Calculated properties

r²SCAN-D4//ωB97X-D3(BJ) gives the metathesis reaction HfF4 + SiH2Cl2 → HfClF3 + SiH2ClF in the gas phase (remark: not checked against measurements) a singlet TS enthalpy relative to isolated reactants (T = 298 K) of 24.3 kJ mol⁻¹.
ωB97M-V//ωB97X-D3(BJ) gives the gas-phase oxidative addition IrCp(CO) + CH3OH → IrH(CH3O)Cp(CO) (remark: this method missed its lab check on activation energies; strong spin-orbit coupling is left out) a singlet TS enthalpy relative to isolated reactants (T = 298 K) of -36.9 kJ mol⁻¹.